First-principles data

When an O atom (bonded to 1 In, 1 Ga and 2 Zn; 3.82 Å from the defect) at interstitial H (charge -1; as H on metal; nearest metals Ga at 1.6 Å, Zn at 1.8 Å, Zn at 2.5 Å, Ga at 2.6 Å and Zn at 2.7 Å) in InGaZnO4 (amorphous, quench rate = 3 K/ps) is calculated with LAK on r2SCAN geometries (remark: such values missed their lab check; a learned potential made the glass; usually not the lowest form at this charge), the ¹⁷O NMR quadrupolar coupling parameter C_Q is 2.98 MHz. When a C atom (in C4H11NSi; bonded to 3 H and C; one of 2 alike) of the adsorbed product of the step O-SiH2(NEt2)* + H → O-SiH(NEt2)* + H2 (earlier: SiH2(NEt2)2 binds at O-H and loses NEt2 as HNEt2) on (101) face of alpha-cristobalite SiO2 carrying 4.9 hydroxyls per square nanometre as single silanols (surface coverage 0.61 nm⁻²) is calculated with PBEsol ΔSCF on r2SCAN+rVV10 geometries (remark: its lab check passed, but had no case like this; the product may have lower forms), the carbon 1s ionisation energy referred to the adsorbate-free surface's vacuum level after calibration against a single measured line is 290.32 eV.